First-principles data

When Cu2O (red copper oxide) in Cmcm is calculated with r2SCAN+rVV10, the ΔH_f is -0.39 eV atom⁻¹. In experiments on Cu2O (cuprite, Pn-3m), the formation enthalpy is -168.6 kJ/mol (298 K).

When MgZrN2 in R-3m (-2% equibiaxial strain in (0001)) is calculated with r²SCAN, the frequency of the lowest Γ-point optical mode (negative values denote imaginary frequencies) is 172.5 cm-1, the κ_l,avg (300 K) is 22.95 W/m·K, the in-plane (⊥ c) lattice thermal conductivity at room temperature is 26.68 W/m·K, the c-axis component of the lattice thermal conductivity tensor at room temperature is 15.48 W/m·K and the mean phonon thermal conductivity κ_ph at room temperature, excluding phonon-isotope scattering is 24.07 W/m·K.